First-principles data

Compound  Symmetry  Functional  Theoretical bandgap [eV]
triclinic V2P4S13  P-1  r2SCAN+rVV10  0.8
tetragonal NiAg2F6  P42/mnm  r2SCAN+U  0.0